Computed values

| formula | case | functional | remark | result |
|---|---|---|---|---|
| gas-phase reaction BH2N(CH3)2 → BH2NCH3 + CH3 | - | ωB97M-V//PBE0-D3(BJ) | not checked against measurements | ΔH_rxn at 298 K 372.9 kJ mol⁻¹ |
| elemental silicon-I | substitutional W atom, neutral defect with 2 unpaired electrons, concentration 1 × 10²⁰ cm⁻³ | PBEsol (partly with r2SCAN force constants) + T-matrix and Boltzmann transport | the same calculation in r2SCAN missed its lab check; leaves out scattering by the defect's spin or reorientation; from a small supercell, whose images affect the defect strongly | mean inverse phonon lifetime at 1 THz from the defect mass difference alone 1.4 ns⁻¹; mean inverse phonon lifetime at 1.5 THz from the defect mass difference alone 15 ns⁻¹; mean inverse phonon lifetime at 2 THz from the defect mass difference alone 250 ns⁻¹; mean inverse phonon lifetime at 3 THz from the defect mass difference alone 80 ns⁻¹; mean inverse phonon lifetime at 4 THz from the defect mass difference alone 50 ns⁻¹; mean inverse phonon lifetime at 6 THz from the defect mass difference alone 59 ns⁻¹ |
| the reaction Ni(CH3CH(CH3)NCHCNCH(CH3)CH3)(iPr-dad)* → Ni(iPr-dad)* + CH3CH(CH3)NCHCNCH(CH3)CH3* on Si-terminated NiSi2(111) | iPr-dad: 1,4-diisopropyl-1,4-diazabutadiene | RPBE//rev-vdW-DF2 | - | activation energy from the adsorbed reactant 1.19 eV |
| In2O3 (bixbyite), (111) surface, no adsorbates | in-plane supercell area: 1.78 nm2 | HSE06-D3(BJ)//r2SCAN+rVV10 | - | highest occupied energy level of the slab with respect to vacuum -7.19 eV; lowest unoccupied state of the slab, referenced to the vacuum level -4.80 eV |